DFT results

A slab model of the (10-10) surface of AgTl2VCl6 (approximately 12 Å thick, indexed in the unit cell of the ordered structure) was studied in r²SCAN, where its largest spin moment on one atom equals 1.826 μB.
TiRhCoSn (No. 216) was studied in HISS (remark: not the ground state), where its largest spin moment on one atom equals 1.840 μB.
Re substituting for Al (site 3 of 3) in Al4CO4 (Cmc21) (1 in 16) was studied in HSE (remark: doubtful: two programs disagree under PBEsol), where its largest spin moment on one atom equals 0.856 μB.
A S_F center in BaMgBiF (No. 129) (sublattice concentration 1/8) was studied in r²SCAN, where its largest spin moment on one atom equals 0.108 μB.
Within DFT-LDA, a slab model of the (010) surface of LiFePb2O6 (thickness: approx. 8 Å, indexing: ordered cell, substitution: Sn for outermost Pb) is found to have a largest spin moment on one atom of 3.837 μB.
Within GGA-PBEsol, BaSr2LaRuZnO8 (No. 38) is found to have a largest spin moment on one atom of 1.406 μB and a hole mass (harmonic mean over directions) of 2.936 m_e.
OsBr4 (Cmmm) was studied in mBEEF, where its largest spin moment on one atom equals 1.385 μB.
Within GGA-PBEsol, the (100) surface of NiSeO3 (Pnma) (5.8 Å film) (remark: not the ground state) is found to have a largest spin moment on one atom of 1.525 μB.